Computed values

formula, space group, system, method, remark, result
a-InGaZnO (In:Ga:Zn = 4:2:3), -, "O atom (of a hydroxyl; neighbours Ga at 2.11 Å (which has 6 O), In at 2.18 Å (6 O), In at 2.51 Å (6 O); H at 1.008 Å; 1.01 Å from the defect) at interstitial H (charge +1; as a hydroxyl; nearest metals Ga at 2.5 Å, In at 2.5 Å, In at 2.6 Å, Ga at 2.7 Å and In at 2.8 Å)", r²SCAN, "not checked against measurements; a learned potential made the glass; without the cell's charged background, about 0.2 eV higher per unit of positive charge; with the core hole its sign may differ", "initial-state O 1s core-level binding energy shift relative to the O average in the defect-free film 0.55 eV; O 1s BE shift (initial state only, same atom, defective minus pristine) 1.05 eV"
ordered Hf0.5Zr0.5O2, No. 7, "Co substitutional on Hf (CoHf), net magnetization 4 μB (q = -1), 3 μB (q = -2)", r²SCAN, this method missed its lab check, charge-state transition level (-/2-) referenced to the VBM 1.61 eV; charge-state transition level (-/2-) under the CBM 2.85 eV
Si-Si bond cleavage by aqueous HF2⁻ at SiH2-SiH2 in the SiH2(SiH2)3 ring cluster model of amorphous silicon, -, "plus 3 explicit H2O, etchant conc. 1 M, proceeding associatively", ωB97M-V/SMD//B3LYP-D4, this method missed its lab check; the change with temperature is unreliable, "Gibbs free energy barrier at 80 °C (largest rise from the reactants or any preceding minimum) 65.1 kJ/mol; log₁₀(k_TST/s⁻¹) per bond (80 °C, [etchant] = 1 M) 3.2"
wurtzite gallium(III) nitride, -, "F substitutional on N next to an O substitutional on N (FN–ON), q = +1", r²SCAN, -, net Bader charge of one gallium atom located 0.8 Å from the centre of the defect 1.08 e; net Bader charge of one gallium atom located 1.9 Å from the centre of the defect 1.23 e; mean Bader charge per atom for 2 Ga atoms lying 2.9 Å from the defect center 1.65 e; mean Bader charge per atom for 2 Ga atoms lying 3.2 Å from the defect center 1.66 e; net Bader charge of one nitrogen atom located 3.4 Å from the centre of the defect -1.60 e; net Bader charge of one nitrogen atom located 3.5 Å from the centre of the defect -1.60 e
methylated amorphous SiO2 with 2.8 Si-CH3/nm² and 1.4 OH/nm² (model of SiOCH), -, "reaction [C4H10O3Si]H* + Ru(EtCp)2 → [C4H10O3Si]Ru(EtCp)* + EtCpH (Ru(EtCp)2 = bis(ethylcyclopentadienyl)ruthenium) at a full inhibitor layer of butyltrihydroxysilane (bound by Si(nBu)(OH)3 → SiC4H11O3* + H*; 2.8 per nm²), less one molecule per cell,, surface cell area 1.45 nm²", rev-vdW-DF2//r²SCAN+rVV10, not checked against measurements; one patch of a glass that a learned potential made; the separated products may be too high; the slab may have a lower form, net reaction energy with reactants and products at infinite separation 1.76 eV
wurtzite GaN doped with 25% Sc on the cation sites, -, "(0001) growth plane, 0% biaxial strain, disorder represented by a single quasi-random Ga36Sc12N48 supercell", r²SCAN+rVV10, -, effective coordination number of Ga 4.0; average first-shell bond length of Ga 1.955 Å; effective coordination number of Sc 4.0; average first-shell bond length of Sc 2.075 Å; effective coordination number of N 3.9; average first-shell bond length of N 1.978 Å
rutile titania, -, "Ti vacancy (VTi), charge -3, spin 1/2, about C1 symmetry, nucleus: O with 2 Ti at 1.98 to 1.99 Å, with the most spin", r²SCAN on HSE06 geometries, this charge is never the stable one; in a test radical the isotropic part was over 25% off the all-electron value, ¹⁷O isotropic hyperfine coupling constant -91.0 MHz; A_dip(¹⁷O) (A∥ = A_iso + 2A_dip) -119 MHz
"Mo (110), bare", -, "reaction MoCp2H2 → MoH(C5H5)2* + H* (MoCp2H2 = bis(cyclopentadienyl)dihydridomolybdenum) at a full inhibitor layer of aniline (bound by aniline → C6H6N* + ½ H2; 2.6 per nm²), 1.54 nm² surface unit cell, gas-phase pressure of 10 Pa", transition-state theory on rev-vdW-DF2//r²SCAN+rVV10, "not checked against measurements; a spectator ligand has slipped on or left its metal; assumes that the H is carried off; from a constrained structure, not a true saddle; the inhibitors move aside, over an unknown barrier; with estimated vibrations", "log10 of net reaction events per site per second at 150 °C, disregarding competing reactions -30.5; log10 of net reaction events per site per second at 250 °C, disregarding competing reactions -25.0; log10 of net reaction events per site per second at 350 °C, disregarding competing reactions -21.2"
a-InGaZnO (In:Ga:Zn = 1:3:6), -, "In atom (bonded to 5 O; 3.12 Å from the defect) at an O vacancy holding two H (charge 0; as two H on metals; the missing O was bonded to 1 In, 1 Ga and 1 Zn; nearest metals Ga at 2.2 Å, Zn at 2.2 Å, In at 2.3 Å, Zn at 3.3 Å and Zn at 3.5 Å)", r²SCAN, "such values missed their lab check, which had only other elements; a learned potential made the glass", ¹¹⁵In NMR quadrupolar coupling parameter C_Q 274 MHz; asymmetry η_Q of the quadrupole coupling tensor 0.33
clean TiN(100) surface, -, "ordered monolayer of the phosphonic acid C10H6F17O3P (R-PO(OH)2 → RPO3* + H2, R = 1H,1H,2H,2H-perfluorodecyl), areal density 3.74 nm⁻², 2-molecule supercell", optB88-vdW on rev-vdW-DF2 geometries, not checked against measurements; noisy by about 0.05 eV, surface work function prior to functionalisation 3.19 eV
La4Rh3, I-43d, r2SCAN structure, HSE06 + Boltzmann transport with a constant relaxation time, the same calculation in r2SCAN missed its lab check on Hall coefficients for a constant mean free path, "normal Hall coefficient at 295 K (low field, negative for n-type conduction) -1.07 ×10⁻¹⁰ m³/C"
first intermediate in the aqueous cleavage of the Si-Si bond of SiH(OSiH3)2-SiH3 (a cluster model of silicon's native oxide) by water, -, "3 further explicit waters, in pure water, associative path; at this point: adduct", B3LYP-D4/C-PCM, -, r(Si–Si_leaving) 2.351 Å